First-principles data

When one B atom captured by the Pd monovacancy in Pd2Si (space group No. 189) (most stable Pd vacancy site, B with 2 Si and 4 Pd neighbors) is calculated with PBEsol on rescaled r2SCAN geometries (remark: not checked against measurements; a site further from the vacancy may bind it more), the vacancy trapping energy of interstitial boron neglecting zero-point energy (positive when trapping is favorable) is -0.06 eV and the Eb(B–vacancy) for interstitial B (positive = bound, incl. r²SCAN ZPE) is -0.06 eV.
When a Lu–Li defect pair (Lu_Hf–Li_i) in monoclinic HfO2 (space group No. 14) (minimum-energy configuration at every charge state) is calculated with HSE06 (remark: not checked against measurements), the Ω_rel for q = +1 with EF at the valence-band maximum is 8.6 Å³ and the trace of the relaxation volume tensor for q = +1, EF at the CBM is 8.6 Å³.
We ran HSE06 on a Si dangling bond (three C back-bonds) near the nitrided SiO2/4H-SiC(0001) and (000-1) interfaces (0.7 Å into the 4H-SiC from interface 1, the Si face, (0001), of 4H-SiC against nitrided SiO2, total charge 0, reaction: Si-H + HF → Si-F + H2) (remark: one path at one site in one model; the products have a lower arrangement; not checked against measurements) and found that its back-reaction barrier, Eb,rev is 2.61 eV and its reaction energy is -0.85 eV.
When a surface O atom (bonded to Ge, and to Si of the adsorbate; 0.1 Å above the adsorbate-free surface's top heavy atom) beside the adsorbed product of the step O-H* + SiCl4 → O-SiCl3* + HCl on Ge(100)-(2×1) with every dimer capped by one OH and one H, the OH groups aligned on one side of the row (surface concentration Γ = 0.78 nm⁻²) is calculated with r2SCAN+rVV10 (remark: the product may have lower forms), the r(O-Ge) is 1.83 Å and the r(O_surf–Si_ads) is 1.59 Å.
We ran HSE06 ΔSCF on r2SCAN+rVV10 geometries on a C atom (in C2H6Al; bonded to 3 H and Al; one of 2 alike) of reacted AlMe3 (split into C2H6AlCl (with Cl from the slab, with no bond to the surface) and CH3 (on Si)) on SiO2(101) (α-cristobalite, 4.9 Cl nm⁻²) (surface concentration Γ = 0.61 nm⁻²) (remark: not checked against measurements; other products may be lower) and found that its C 1s binding energy shift relative to C bonded to 3 H and Al in gas-phase trimethylaluminum is -0.42 eV.
When Rh(hfac)(CO)2* → Rh(CF3C(O)CC(CF3)O)(CO)2* + H* on Rh(211) with 11.2 B atoms nm⁻² preadsorbed (1.78 nm² cell, hfac: hexafluoroacetylacetonate) is calculated with rev-vdW-DF2 (remark: this method missed its lab check on clean surfaces' barriers; the surface itself rearranges; it binds differently on the clean surface), the TS energy shift, covered minus clean surface, gas-referenced is 0.35 eV.
We ran HISS + transition-state theory with r2SCAN prefactors on an O vacancy holding one H in amorphous In-Sn oxide (In:Sn = 9:1) (mean over sites) (remark: a learned potential made the glass; not checked against measurements; in r2SCAN it would probably ionise first at most sites) and found that its log10 of the rate in Hz at 100 °C for the lowest-barrier hop that takes H off a metal and into a hydroxyl, charge +1 is -7.4, its log10 of the rate in Hz at 250 °C for the lowest-barrier hop that takes H off a metal and into a hydroxyl, charge +1 is -1.6 and its log10 of the rate in Hz at 400 °C for the lowest-barrier hop that takes H off a metal and into a hydroxyl, charge +1 is 1.7.
We ran PBEsol on HSE06 geometries on Ga on Al's site next to N on O's site in alpha-Al2O3 (space group R-3c) (charge 0, spin 1/2, about C1 symmetry, nucleus: O with 4 Al at 1.87 to 2.02 Å, 2.66 Å from the atom with the most spin) and found that its ¹⁷O isotropic hyperfine coupling constant is -11.5 MHz, its ¹⁷O anisotropic HFCC A_aniso (A∥ = A_iso + 2A_aniso) is -9.44 MHz, its ¹⁷O quadrupole coupling constant is 2.27 MHz and its spin density integrated over the atom's Voronoi cell is 0.057 electrons.
When the band of the up-and-down vibration of H bonded to three Ru (one mode per cell) at the reacting site after the step RuCp2 → C10H9Ru* + H* (RuCp2 dissociates at a C-H bond of a ring) on Ru(0001) with hcp-site O at one-quarter-monolayer coverage in a (2×2) arrangement (computational cell 1.0 nm² in area) is calculated with r2SCAN+rVV10 (remark: not checked against measurements; the product may have lower forms), the IR band intensity per simulation cell (electric field along the surface normal) is 0.0 km/mol.
We ran harmonic transition-state theory on rev-vdW-DF2 on the conversion of adsorbed Hf(NH2)Cl to adsorbed Hf(HCl)(NH) on the Hf/N-terminated HfN(100) surface (remark: this method missed its lab check on barriers) and found that its log10 k_fwd (s⁻¹) at 200 °C is -22.1, its log10 k_fwd (s⁻¹) at 300 °C is -15.7, its log10 k_fwd (s⁻¹) at 400 °C is -11.1 and its log10 kb(300 °C) in s⁻¹, backward reaction is 11.4.
We ran PBEsol on r2SCAN geometries on dissolved Co in ZrC (space group Fm-3m) (rich limits set by the pure elements or spontaneous vacancies, ignoring other compounds) (remark: the same calculation in r2SCAN missed its lab check; this route is in doubt) and found that its Q (V_Zr mechanism, equilibrium, Zr-rich, from the most stable site) is 10.50 eV and its equilibrium Ea for Zr-vacancy-assisted diffusion from the ground-state site, C-rich is 8.23 eV.
When an ordered monolayer of the carboxylic acid C13H23F3O2 (R-COOH → RCOO* + ½ H2, R = 12,12,12-trifluorododecyl) on clean Ag(111) single-crystal surface (Γ = 4.63 molecules nm⁻², 1/cell) is calculated with rev-vdW-DF2 (remark: this kind of calculation missed its lab check; such tilts were far too large), the chain tilt angle from the surface normal is 37 °.
We ran r2SCAN+rVV10 with HSE06 band edges on Sr on In's site in zinc-blende InSb (space group F-43m) (remark: a charge may not be stable; a further charge may be stable; this method missed its lab check) and found that its most positive stable charge is 1 e and its lower limit of the stable charge states is -1 e.
We ran r2SCAN+rVV10 on a 5-atom In cluster on bare InP(110) (unreacted with the surface) (remark: this method missed its lab check; the flat form isn't level) and found that its E(heaped or upright) − E(flat-lying) is 0.62 eV.
We ran r²SCAN on amorphous SiO2 with one OH group to six Si, containing one interstitial Sn atom (defect charge 0, energetically preferred site of each cell, arithmetic mean over cells) (remark: not checked against measurements; the glass is a bond-switching model) and found that its solution energy relative to bulk Sn is 0.91 eV and its solution energy (atomic Sn reference) is -2.22 eV.
When the reaction SiH2Cl2(g) → SiH2Cl* + Cl* (dissociative adsorption; SiH2Cl goes to the Ga adatom and Cl to the Ga rest atom) at an adatom and the nearest rest atom (bare Ga and bare Ga) on GaN(0001)-(2×2)-Ga_ad, clean surface (slab model with a 1.05 nm² lateral cell) is calculated with HSE06-D3(BJ)//r2SCAN+rVV10 (remark: r2SCAN+rVV10 missed its lab check on barriers), the Ea (relative to the adsorbed state) is 0.05 eV, the ETS relative to separated reactants is -0.79 eV and the Ea,overall (largest energy increase from any state to a later one) is 0.05 eV.
We ran LAK on r2SCAN geometries on a Ga atom (bonded to 5 O at 1.83 to 2.26 Å) in amorphous In-Ga-O with In:Ga = 1:5 (pristine, quenched model 6) (remark: such values missed their lab check; a learned potential made the glass) and found that its ⁷¹Ga quadrupole coupling constant (C_Q) is 23.7 MHz.
When the reaction BH3* → BH2* + H* on Mo(321) precovered with 3.6 N(CH3)2 per nm² (1.11 nm² cell) is calculated with optB88-vdW//rev-vdW-DF2 (remark: the same calculation in rev-vdW-DF2 missed its lab check on clean surfaces' barriers; any barrier to entering the layer is left out), the transition-state energy referenced to the vapour-phase reactant is -2.40 eV.
When the product complex of the gas-phase protolysis TiH2I2 + H2 → TiH3I + HI (singlet) is calculated with PBE0-D3(BJ)//ωB97X-D3(BJ) (remark: not checked against measurements), the enthalpy relative to the separated reactants at 298 K is 143.9 kJ/mol.
We ran r²SCAN on an O atom (bonded to 3 In and 1 Zn; 2.53 Å from the defect) at interstitial H (charge -1; as a hydroxyl; nearest metals Zn at 2.4 Å, In at 2.6 Å, Ga at 2.6 Å, In at 2.7 Å and In at 2.9 Å) in In-Ga-Zn oxide (amorphous, 3:1:1 metal atomic ratio) (remark: such values missed their lab check; a learned potential made the glass; metals trap two of the electrons, and in HSE06 such forms are almost never as stable as charge +1; includes a lasting rearrangement of the glass) and found that its ¹⁷O C_Q is -2.24 MHz and its electric-field-gradient (EFG) asymmetry η is 0.57.
We ran RPBE ΔSCF on r2SCAN+rVV10 geometries on a C atom (in C5H7CuO2; bonded to O and 2 C; one of 2 alike) of the adsorbed product of the step Cu(acac)2 → Cu(acac)* + acac* on uncovered (111) face of iridium (surface concentration Γ = 0.98 nm⁻²) (remark: its lab check passed, but had no case like this; the product may have lower forms; a charge-transfer final state, so the main line may lie higher) and found that its C 1s binding energy (referenced to the Fermi level, calibrated to one measured line) is 285.89 eV.
When a Ga atom (bonded to 4 O; 2.37 Å from the defect) at interstitial H (charge +1; as a hydroxyl; nearest metals Ga at 2.4 Å, Zn at 2.5 Å, Ga at 2.5 Å, Ga at 2.6 Å and Zn at 3.3 Å) in amorphous Ga-Zn-O with Ga:Zn = 2:1 is calculated with HSE06 on r2SCAN geometries (remark: such values missed their lab check; a learned potential made the glass), the ⁷¹Ga quadrupole coupling constant (C_Q) is 18.8 MHz.
When the aqueous cleavage of the B-O bond of B(OH)2-OSi(OH)3 (a cluster model of borosilicate glass) by HF2⁻ (2 further explicit waters, etchant at 1 mol/L, associative path) is calculated with ωB97M-V/C-PCM//B3LYP-D4 (remark: this method missed its lab check), the G(reactant complex) − G(separated reactants) at 25 °C is -1.5 kJ/mol, the free energy of the B–F bond-forming transition state TS1 relative to the isolated reactants at 25 °C is 52.6 kJ/mol, the ΔG(separated reactants → intermediate adduct) at 25 °C is 1.2 kJ/mol, the ΔG‡ of the second TS (B–O scission with H transfer, 25 °C) measured from the separated reactants is 32.5 kJ/mol and the Gibbs free energy of the product complex relative to the separated reactants at 25 °C is -18.8 kJ/mol.
We ran RPBE on r2SCAN geometries on the recoil ejection of ZnF from the surface of initially bare amorphous InGaZnO4, then modified (O replaced by 2 F: 3.4 per nm²) (kick along the outward normal to the group ZnF as a whole with ligands that it shared with its neighbours, which has 2 Zn-O, 2 Zn-F and 1 F-Ga bonds to the surface and whose Zn lies 1.20 Å below the highest atom, 1.16 nm² cell at 0 K) (remark: not checked against measurements; a learned potential made the glass) and found that its energy cost of removing a neutral ZnF group with both fragment and surface held rigid is 6.60 eV.
We ran HSE06 on nitrogen substituting for oxygen together with added hydrogen near the amorphous HfO2/amorphous In3GaZn2O8 interface (depth in a-In3GaZn2O8 = 0.5 Å, relative to interface 1) (remark: one site in one model; includes a wider rearrangement of the stack; not checked against measurements) and found that its E_bind (> 0 if bound) relative to interstitial H 6.3 Å into amorphous In3GaZn2O8, EF at CBM (a-In3GaZn2O8) is 1.37 eV.
We ran LC-ωPBE-D3(BJ)/SMD//B3LYP-D4 on the aqueous cleavage of the Si-O bond of Si(OH)3-OH by F⁻ (2 further explicit waters, etchant at 1 mol/L, associative path) (remark: this method missed its lab check; the change with temperature is unreliable) and found that its log10(k_Eyring/s⁻¹) per bond at 80 °C with 1 mol/L etchant is 0.7.
We ran r²SCAN on Si on Y's site next to a vacancy of Y in cubic Y2O3 (space group Ia-3) (charge -2, on the Y site with 6 O at 2.25 to 2.33 Å) and found that its Bader atomic charge at a single O site (distance to defect centre: 1.3 Å) is -1.58 e, its Bader atomic charge at a single O site (distance to defect centre: 2.6 Å) is -1.59 e, its Bader atomic charge at a single O site (distance to defect centre: 2.7 Å) is -1.59 e, its Bader atomic charge at a single O site (distance to defect centre: 2.8 Å) is -1.40 e, its ⟨q_Bader⟩ over 2 O atoms at 3.2 Å from the defect centre is -1.42 e and its Bader atomic charge at a single O site (distance to defect centre: 3.4 Å) is -1.42 e.
We ran HSE06-D3(BJ)//r2SCAN+rVV10 on the reaction Sn(NMe2)4 → Sn(NMe2)3* + NMe2* (dissociative adsorption) on bare (10-10)-oriented wurtzite ZnO substrate (slab model with a 1.34 nm² lateral cell) (remark: r2SCAN+rVV10 missed its lab check on barriers; a lower path may exist; charge probably enters the slab's conduction band, so it's sensitive to the k-mesh and method; crowded by its periodic images; the saddle may be that of another motion) and found that its reverse barrier height Eb,rev is 1.06 eV.
When a Si dangling bond (backed by two Si and one Ge) with added SH near the interface of SiO2 on Si0.5Ge0.5(001) strained to Si (depth in Si0.5Ge0.5 = 0.8 Å, relative to interface 2) is calculated with HSE06 (remark: one site in one model; shallow levels aren't counted; a lower structure may be missing; its depth differs with its charge), the stable charge state for EF from EV to EC in Si0.5Ge0.5 is 0.00 e.
When rhodium interstitial in amorphous Nb2O5 (defect charge 0, energetically preferred site of each cell, arithmetic mean over cells) is calculated with r²SCAN (remark: this method missed its lab check; a learned potential made the glass; an electronic state is unsure), the separation of the rhodium atom from its closest neighbor is 2.08 Å.
When cleavage of Si2Cl6* to 2 SiCl3* on Si-terminated Mo3Si(110) at 3.0 PF3 nm⁻² precoverage (slab area 1.35 × 10⁻¹⁴ cm² per cell) is calculated with harmonic transition-state theory on r2SCAN+rVV10//rev-vdW-DF2 (remark: the same calculation in rev-vdW-DF2 missed its lab check on clean surfaces' barriers; the layer rearranges into a higher form than its reference, and a lower one may exist; any barrier to entering the layer is left out; only an estimate, as no saddle converged; may be too fast, as any rise to the separated fragments isn't counted), the log10 of the probability of reaction per impinging gas molecule at 300 °C, provided the layer does not block it is -7.8.
We ran r2SCAN with HSE06 band edges on Nb-site B (B_Nb) in B-Nb2O5 (space group No. 15) (remark: the host's gap is unsure; the carriers probably lie mostly on the host's atoms) and found that its (3+/2+) CTL above the VBM is 1.01 eV, its (3+/2+) CTL below the CBM is 3.05 eV, its (2+/2-) CTL above the VBM is 1.71 eV and its (2+/2-) CTL below the CBM is 2.35 eV.